Computed values

amorphous HfO2 surface with an OH density of 6.7 nm⁻², reaction O-H* + HfCp(NMe2)3 → O-Hf(C5H5)(NMe2)2* + HNMe2 (HfCp(NMe2)3 = (cyclopentadienyl)tris(dimethylamido)hafnium) at a full inhibitor layer of pyrrole (bound by pyrrole + OH* → C4H4N* + H2O; 3.3 per nm²), lateral cell area 1.19 nm², under 10 Pa of gas by transition-state theory on HSE06-D3(BJ)//r2SCAN+rVV10 (remark: not checked against measurements; one patch of a glass that a learned potential made; with estimated vibrations) → log10 of the first-order rate constant for reaction of the adsorbed species, in s⁻¹, at 250 °C -7.5